{"formula": "monoclinic C₁₀H₁₀Cl₂O₃", "sg": "P2₁, No. 4", "xc": "hybrid DFT (HSE06)", "computed E_gap [eV]": 5.0}
{"formula": "trigonal AlFeH₆K", "sg": "P312, No. 149", "xc": "DFT (r2SCAN)", "computed E_gap [eV]": 1.8}